Simulation summary

Formula, Space group, System, Method, Remark, Surface energy σ [J m⁻²]
La2Pd2SiAs, P-6m2, "(11-20) surface, 4.3 Å film", HSE06 hybrid DFT, doubtful: it includes the strain energy of another functional's geometry, 1.2
GaCu2LaGe(100) surface, P4/nmm, 4.2 Å thin film, HSE06 hybrid DFT, doubtful: it includes the strain energy of another functional's geometry, 1.3
IrAsTe(001) surface, P213, 12.3 Å thin film, r²SCAN+rVV10, -, 1.4
GaInLaCa(110) surface, F-43m, 5.3 Å thin film, HSE06 hybrid DFT, doubtful: it includes the strain energy of another functional's geometry, 0.7
Mo3W2Ta3(010) surface, Immm, 4.5 Å thin film, HSE06 hybrid DFT, doubtful: it includes the strain energy of another functional's geometry, 3.2
Ta2Ge(101) surface, I4/mcm, 4.0 Å thin film, PET-OMat-S (machine-learned potential), -, 1.8
AcHO2(100) surface, P21/m, 13.0 Å thin film, BEEF-vdW, -, 0.5
Au2Sb(0001) surface, P63/mmc, 8.6 Å thin film, r²SCAN+SOC, -, 1.2
Hg5SeTe4(100) surface, I-4, 10.2 Å thin film, PET-OMAD-S (machine-learned potential), -, 0.2
Zn2MgS3(100) surface, Cmc21, 5.8 Å thin film, DFT (PBEsol), -, 0.5
ZrY2As3(110) surface, I4/mmm, 11.3 Å thin film, HSE06 hybrid DFT, doubtful: it includes the strain energy of another functional's geometry, 0.6
MoWLa2C3(010) surface, Cm, 5.1 Å thin film, r2SCAN meta-GGA, -, 1.6
Mo2WTa(010) surface, Immm, 11.2 Å thin film, PET-OMAD-S (machine-learned potential), -, 3.1
B4PAs2Sb(010) surface, Cm, 8.5 Å thin film, PET-MAD-S 1.6 (machine-learned potential), -, 1.5
IrNiO4, I41md, "(110) surface, 4.4 Å film", DFT (PBEsol), -, 1.5
Ba2GaSe, Cmcm, "(001) surface, 9.0 Å film", r2SCAN meta-GGA, -, 0.6
CmPd3(111) surface, Pm-3m, 4.7 Å thin film, DFT-LDA, not the ground state; doubtful: it includes the strain energy of another functional's geometry, 1.6
PtAu5Cu6, Immm, "(001) surface, 11.8 Å film", r²SCAN+SOC, doubtful: it includes the strain energy of another functional's geometry, 1.4
Al4NiYGe2(11-20) surface, R-3m, 8.1 Å thin film, DFT (PBEsol), -, 1.4
CuIr2Ta(100) surface, I4/mmm, 7.9 Å thin film, rev-vdW-DF2, doubtful: it includes the strain energy of another functional's geometry, 3.1
Au5Hf(010) surface, Cmmm, 6.0 Å thin film, HISS, doubtful: it includes the strain energy of another functional's geometry, 1.1
Zn2Ag2La(100) surface, I4/mmm, 8.5 Å thin film, MACE-MPA-0 (machine-learned potential), -, 0.8
NbAgCs2S4(010) surface, Fddd, 17.6 Å thin film, r2SCAN meta-GGA, -, 0.2
Pd7V(100) surface, I4/mmm, 7.7 Å thin film, HSEsol, doubtful: it includes the strain energy of another functional's geometry, 1.9